DFT results

r2SCAN+rVV10 predicts that I substituting for Te (site 1 of 4) in WTe2 (space group Pmn21) (12.5% I) has an electronic density of states near the Fermi level (within about 0.4 eV) of 0.271 states/eV per atom.

vdW-DF-cx predicts that Se_Te⁰ in ordered MoSe₁.₅Te₀.₅ (space group P3m1, trigonal) (in-plane strain: -1.5% biaxial, plane: (0001), cell size: 24 atoms, μi = μi(pure element)) (remark: doubtful: it includes the strain energy of another functional's geometry) has an E_form of -1.1 eV.